DFT results

| formula | space group | case | method | remark | result |
|---|---|---|---|---|---|
| rutile germania | P42/mnm, tetragonal | vacancy-mediated sulfur diffusion on the oxygen sublattice, q = 0 | HSE06 | - | migration barrier for 3D percolation 3.71 eV; highest saddle-point energy for solute jumps 2.04 eV |
| ZnIn2Te4 | I-4 | Te migration by the interstitial mechanism, path: the easiest | HSE06 on a learned potential's paths | - | activation energy for migration 0.52 eV |
| C | Fd-3m | Cr migration by the interstitial mechanism, diamond-cubic, charge 0 | HSE06 | At the highest saddle the closed shell isn't the lowest electronic state | migration barrier for 3D percolation 2.75 eV |
| monoclinic hafnia | P21/c, monoclinic | vacancy-mediated titanium diffusion on the hafnium sublattice, q = -4 | HSE06 | - | E_mig along [0 0 1] 2.40 eV; highest saddle-point energy for solute jumps 2.40 eV |
| Si | Fd-3m | Co migration by the interstitial mechanism, diamond-cubic, charge 0, unpaired electrons: 1 | HSE06 | - | migration barrier for 3D percolation 0.19 eV |
| 3C-silicon carbide | - | hafnium hopping between interstitial positions, q = +4 | HSE06 | r2SCAN's value in the smaller cell, where this and the later corrections are taken, differs from the larger cell's by 0.23 eV; this method missed its lab check | migration energy Em for 3D transport 2.64 eV |
| Sr3LaMn2W2O12 | P1, triclinic | oxygen vacancy hopping, ion charge: -2, path: the easiest | r2SCAN+U on a learned potential's paths | - | activation energy for migration 1.12 eV |
| Si3N4 | - | Ag migration by the interstitial mechanism, β-phase, charge +1 | RPA+ on HSE06's orbitals | this method missed its lab check | migration energy Em parallel to [0 0 1] 0.07 eV |
| tetragonal silver indium selenide | - | silver hopping between interstitial positions, ion charge: 1, path: the easiest | r2SCAN+rVV10 on a learned potential's paths | - | activation energy for migration 0.05 eV |
| zircon-type ZrSiO4 | I41/amd, tetragonal | vacancy-mediated nitrogen diffusion on the oxygen sublattice, q = -1 | r2SCAN | At the highest saddle the closed shell isn't the lowest electronic state | migration barrier for 3D percolation 4.07 eV; highest saddle-point energy for solute jumps 4.06 eV |
| wurtzite zinc oxide | - | vacancy-mediated nickel diffusion on the zinc sublattice, q = -2, unpaired electrons: 2 | HSE06 | this method missed its lab check | activation energy for migration in the (0 0 1) plane 1.04 eV |
| zincblende indium phosphide | F-43m, cubic | sodium hopping between interstitial positions, q = +1 | r2SCAN | - | migration barrier for 3D percolation 0.90 eV |
| Al2O3 | R-3c | C migration by the interstitial mechanism, corundum, charge +4 | HSE06 | r2SCAN's barrier changed by +0.65 eV from the smaller supercell to the larger, so it may not be converged in the cell's size | migration barrier for 3D percolation 4.09 eV |
| zincblende aluminum arsenide | - | tin hopping between interstitial positions, q = +2 | r2SCAN | - | migration energy Em for 3D transport 0.97 eV |
| GaAs | F-43m | S migration by the vacancy mechanism, zinc-blende, on As's site, paired with a vacancy of As, charge +2 | r2SCAN | The guest and the vacancy have formal charges of one sign, so they may repel, and be kept together only by the definition | migration barrier for 3D percolation 2.26 eV; highest saddle-point energy for solute jumps 1.86 eV |
| TaN | P-6m2 | Ti migration by the vacancy mechanism, WC-type, on Ta's site, paired with a vacancy of Ta | r2SCAN | - | (0 0 1) in-plane migration barrier 3.67 eV; highest saddle-point energy for solute jumps 2.81 eV; activation barrier for 3D migration (upper bound) 4.22 eV |